Simulation summary

Within TPSS, K2NiF4-type Ca2GeO4 (I4/mmm) (+1% uniaxial strain along [110]) is found to have an elastic strain energy of 0.636 meV atom⁻¹ and an applied uniaxial stress (σ > 0 for tension) of 2.001 GPa. TiCoGe (P6̄2m) (uniaxial [0001] strain of +1.6%, laterally clamped) was studied in SevenNet-0 (machine-learned potential), where its elastic strain energy equals 2.414 meV atom⁻¹ and its applied uniaxial stress (σ > 0 for tension) equals 3.479 GPa.